First-principles data

tetragonal KLi2BP2 (I4/mmm) was studied in GGA-PBEsol, where its crystal density equals 1.742 g/cm³, its mean nearest-neighbor separation equals 2.262 Å, its a equals 4.483 Å, its lattice constant c equals 11.92 Å and its mean Li-site bond distance (CN = 4) equals 2.548 Å.
monoclinic MgZn2PBr3 (Pm) was studied in r²SCAN, where its crystal density equals 3.714 g/cm³, its mean nearest-neighbor separation equals 2.417 Å, its a equals 6.766 Å, its unit-cell edge length b equals 4.054 Å, its lattice constant c equals 6.941 Å and its interaxial angle β in the conventional cell equals 90.15 deg.